Calculated properties

According to r²SCAN+U+rVV10 shifted to the HSE06 gap, VI2Br [Amm2] has an a-axis refractive index at 589 nm of 3.11, a refractive index nb at 589 nm of 1.95 and a RI at 589 nm (along c) of 2.63.
At the r²SCAN shifted to the HSE06 gap+SOC level, Ra2PoF8 [Imm2] shows an a-axis refractive index at 589 nm of 1.74, a refractive index nb at 589 nm of 1.76 and a RI at 589 nm (along c) of 1.69.
According to r²SCAN+rVV10 shifted to the HSE06 gap, Cs5In(P2Se6)2 [P4_2/m] has an index of refraction at 589 nm for light polarized perpendicular to the c-axis of 2.39 and a RI at 589 nm (along c) of 2.44.
At the r²SCAN+rVV10 shifted to the HSE06 gap level, Tl2MgSnS4 [I-42m] shows an index of refraction at 589 nm for light polarized perpendicular to the c-axis of 2.85 and a RI at 589 nm (along c) of 2.95.
At the r²SCAN+U shifted to the HSE06 gap level, Rb2NaCoF6 [Immm] shows an a-axis refractive index at 589 nm of 1.53, a refractive index nb at 589 nm of 1.52 and a RI at 589 nm (along c) of 1.51.
At the r²SCAN shifted to the HSE06 gap level, Ag2Bi2SeS3 [Imm2] shows an a-axis refractive index at 589 nm of 4.13, a refractive index nb at 589 nm of 3.81 and a RI at 589 nm (along c) of 4.41.
At the r²SCAN+rVV10 shifted to the HSE06 gap level, C5H16Cl2MgO9P2 [P-1] shows a real part of the refractive index at 589 nm with the electric field 37° off the b axis of 1.56, a refractive index at 589 nm at 28° to the c axis of 1.59 and a 589 nm refractive index along an indicatrix axis inclined at 38° to a of 1.63.
At the r²SCAN shifted to the HSE06 gap level, NaLiCO3 [P-62m] shows an index of refraction at 589 nm for light polarized perpendicular to the c-axis of 1.57 and a RI at 589 nm (along c) of 1.41.
According to r²SCAN+rVV10 shifted to the HSE06 gap, C4H8Cl4O2Te [Cmcm] has an a-axis refractive index at 589 nm of 2.05, a refractive index nb at 589 nm of 1.83 and a RI at 589 nm (along c) of 1.94.
According to r²SCAN+rVV10 shifted to the HSE06 gap, Cs2SrCaAs2 [P-4m2] has an index of refraction at 589 nm for light polarized perpendicular to the c-axis of 2.76 and a RI at 589 nm (along c) of 2.79.
At the r²SCAN+rVV10 shifted to the HSE06 gap level, Ca2InGaSe5 [Cmc21] shows an a-axis refractive index at 589 nm of 2.96, a refractive index nb at 589 nm of 2.82 and a RI at 589 nm (along c) of 3.05.
According to r²SCAN shifted to the HSE06 gap, CsWSbO6 [Ima2] has an a-axis refractive index at 589 nm of 2.03, a refractive index nb at 589 nm of 2.07 and a RI at 589 nm (along c) of 2.03.
At the r²SCAN+U shifted to the HSE06 gap level, K2MnBr2F2 [I4/mmm] shows an index of refraction at 589 nm for light polarized perpendicular to the c-axis of 1.65 and a RI at 589 nm (along c) of 1.72.
According to r²SCAN shifted to the HSE06 gap, Rb3Li2GaMo4O16 [I-42d] has an index of refraction at 589 nm for light polarized perpendicular to the c-axis of 1.89 and a RI at 589 nm (along c) of 1.82.
At the r²SCAN+rVV10 shifted to the HSE06 gap level, K3YU2Se6 [C2/m] shows a real part of the refractive index at 589 nm with the electric field 19° off the b axis of 2.10, a 589 nm refractive index along an indicatrix axis inclined at 23° to a of 2.30 and a refractive index at 589 nm at 6° to the c axis of 2.23.
At the r²SCAN+rVV10 shifted to the HSE06 gap level, C13H12F3NO2 [P2_1] shows a n (λ = 589 nm, E nearly ⊥ bc) of 1.59, a refractive index nb at 589 nm of 1.71 and a refractive index at 589 nm at 3° to the c axis of 1.85.